Within r2SCAN, the calcium lanthanum silver oxide CaLaAg$_{2}$O$_{4}$ (P4/mmm) is found to have a minimum ħω_p over polarizations of 0.29 eV, a median-to-maximum ratio of the plasma frequencies along the three principal axes of 1, a planar-surface α$_{s}$ of 58 %, a luminous transmittance in daylight (10 nm film) of 92 %, a Q$_{LSP}$ (−ε′/ε″) at 633 nm of 0.00 and an optical reflectivity at a wavelength of 633 nm of 11 %.